DFT results

La2Pt3AgSi4 (space group P-4m2); r2SCAN+SOC; formation energy from the elements: -1.0 eV atom⁻¹
Ag9Zn2Ga (space group P4/mmm), neutral Zn-on-Ag antisite (site 4 of 4), 24-atom cell; r2SCAN+D4; average DOS within approximately ±0.4 eV of the Fermi level: 0.272 states/eV per atom
Hf2TiSi2 (space group P4/mbm); HISS; theoretical E_gap: 0.0 eV
Hf4ZnGaN2 (space group P-6m2), Hg substituting for Zn, 1 in 4; GGA-PBEsol; energy of substitution: -0.3 eV
TiMo3Te8 (space group Cm), I-on-Te substitution (I_Te) (site 1 of 4), site fraction 1/16; LDA; average DOS within approximately ±0.4 eV of the Fermi level: 0.393 states/eV per atom
Ti2Rh5Si (space group Pbam), neutral Rh-on-Si antisite, 32-atom cell; GGA-PBEsol; average DOS within approximately ±0.4 eV of the Fermi level: 0.550 states/eV per atom
Ag2CdGeSe2Te2 (space group C2); HISS+SOC; theoretical largest gap near E_F: 0.965 eV; theoretical HOMO-LUMO gap: 0.965 eV
CaRu2O6 (space group P-31m); r²SCAN; mean atomic volume: 13 Å3/atom
MgLa2Zn (space group Fm-3m); PET-MAD-S 1.6 (machine-learned potential) (remark: without LO-TO splitting); maximum zone-center phonon frequency (no LO-TO splitting): 191 cm^-1
VCo3, (0001) film, about 14 Å thick, with Ni for the outermost Co; GGA-PBEsol; electron work function: 5.3 eV
Sc2In3AlN6 (space group P31m); GGA-PBEsol; elastic tensor component C13: 105.6 GPa; elastic tensor component C33: 206.1 GPa; elastic tensor component C44: 53.97 GPa; 50th-percentile optical transition energy: 5.597 eV; polycrystalline Poisson's ratio ν (Hill average): 0.336
Pb3S2Se (space group Cm), neutral Pb vacancy (site 4 of 6), 36-atom cell; HSE; theoretical largest gap near E_F: 0.951 eV; theoretical HOMO-LUMO gap: 0.000 eV